Simulation summary

r²SCAN predicts that NbTi2Mo5 (space group I4/mmm) (on the lattice of NbW2Mo5) has an ab-plane electron-phonon resistivity at room temperature of 12.08 μΩ·cm, a c-axis electron-phonon resistivity at room temperature of 11.69 μΩ·cm, an electron-phonon coupling strength λ of 0.618 and a mean free path of electrons at room temperature of 5.537 nm.
r²SCAN gives MoVC2 (space group P63/mmc) an ab-plane electron-phonon resistivity at room temperature of 45.40 μΩ·cm, a c-axis electron-phonon resistivity at room temperature of 75.30 μΩ·cm, an electron-phonon coupling strength λ of 0.877 and a mean free path of electrons at room temperature of 1.811 nm.
r²SCAN predicts that Ti4InGeN2 (space group P-6m2) has an ab-plane electron-phonon resistivity at room temperature of 27.17 μΩ·cm, a c-axis electron-phonon resistivity at room temperature of 64.04 μΩ·cm, an electron-phonon coupling strength λ of 0.467 and a mean free path of electrons at room temperature of 4.991 nm.
r²SCAN predicts that ZrTi2N3 (space group P-6m2) (remark: doubtful) has an ab-plane electron-phonon resistivity at room temperature of 36.19 μΩ·cm, a c-axis electron-phonon resistivity at room temperature of 13.26 μΩ·cm, an electron-phonon coupling strength λ of 0.432 and a mean free path of electrons at room temperature of 6.513 nm.
r²SCAN gives Cu3Se2 (space group R32) (on the lattice of Pd3Se2) (remark: doubtful) an ab-plane electron-phonon resistivity at room temperature of 225.8 μΩ·cm, a c-axis electron-phonon resistivity at room temperature of 285.7 μΩ·cm, an electron-phonon coupling strength λ of 1.555 and a mean free path of electrons at room temperature of 1.039 nm.
r²SCAN predicts that TaW2Mo2C5 (space group P3m1) has an ab-plane electron-phonon resistivity at room temperature of 17.98 μΩ·cm, a c-axis electron-phonon resistivity at room temperature of 73.97 μΩ·cm, an electron-phonon coupling strength λ of 0.305 and a mean free path of electrons at room temperature of 9.911 nm.
GGA-PBEsol predicts that BaCaZn2Ge2 (space group P-3m1) (remark: doubtful) has an ab-plane electron-phonon resistivity at room temperature of 70.13 μΩ·cm, a c-axis electron-phonon resistivity at room temperature of 303.3 μΩ·cm, an electron-phonon coupling strength λ of 0.338 and a mean free path of electrons at room temperature of 9.931 nm.
r²SCAN predicts that LaCuGa6 (space group P4/mmm) (on the lattice of LaAgGa6) has an ab-plane electron-phonon resistivity at room temperature of 18.52 μΩ·cm, a c-axis electron-phonon resistivity at room temperature of 36.80 μΩ·cm, an electron-phonon coupling strength λ of 0.422 and a mean free path of electrons at room temperature of 9.811 nm.
r²SCAN gives LaZn3Si (space group I4mm) an ab-plane electron-phonon resistivity at room temperature of 19.35 μΩ·cm, a c-axis electron-phonon resistivity at room temperature of 44.77 μΩ·cm, an electron-phonon coupling strength λ of 0.320 and a mean free path of electrons at room temperature of 10.01 nm.
r²SCAN predicts that Sr4Ga2Al (space group R-3m) has an ab-plane electron-phonon resistivity at room temperature of 77.21 μΩ·cm, a c-axis electron-phonon resistivity at room temperature of 98.05 μΩ·cm, an electron-phonon coupling strength λ of 0.444 and a mean free path of electrons at room temperature of 4.098 nm.
r²SCAN gives Al2B (space group P-3m1) an ab-plane electron-phonon resistivity at room temperature of 4.183 μΩ·cm, a c-axis electron-phonon resistivity at room temperature of 6.450 μΩ·cm, an electron-phonon coupling strength λ of 0.470 and a mean free path of electrons at room temperature of 16.84 nm.
GGA-PBEsol gives Mg3Y3CuSi2 (space group P-62m) (remark: doubtful) an ab-plane electron-phonon resistivity at room temperature of 86.65 μΩ·cm, a c-axis electron-phonon resistivity at room temperature of 36.85 μΩ·cm, an electron-phonon coupling strength λ of 0.137 and a mean free path of electrons at room temperature of 12.19 nm.
GGA-PBEsol predicts that LaTaSi (space group P4/nmm) (on the lattice of LaZrSi) has an ab-plane electron-phonon resistivity at room temperature of 58.67 μΩ·cm, a c-axis electron-phonon resistivity at room temperature of 105.6 μΩ·cm, an electron-phonon coupling strength λ of 0.418 and a mean free path of electrons at room temperature of 3.657 nm.
GGA-PBEsol predicts that BaSr2Mg (space group P4/mmm) (on the lattice of BaSr2Zn) has an ab-plane electron-phonon resistivity at room temperature of 51.67 μΩ·cm, a c-axis electron-phonon resistivity at room temperature of 74.11 μΩ·cm, an electron-phonon coupling strength λ of 0.456 and a mean free path of electrons at room temperature of 3.994 nm.
r²SCAN gives Zr2GaC (space group R3m) (remark: doubtful: the cell's symmetry or starting geometry may have kept it from a lower structure) an ab-plane electron-phonon resistivity at room temperature of 24.40 μΩ·cm, a c-axis electron-phonon resistivity at room temperature of 168.5 μΩ·cm, an electron-phonon coupling strength λ of 0.530 and a mean free path of electrons at room temperature of 6.772 nm.
r²SCAN predicts that YRuIrGa2 (space group I-4m2) has an ab-plane electron-phonon resistivity at room temperature of 45.67 μΩ·cm, a c-axis electron-phonon resistivity at room temperature of 85.59 μΩ·cm, an electron-phonon coupling strength λ of 0.248 and a mean free path of electrons at room temperature of 7.321 nm.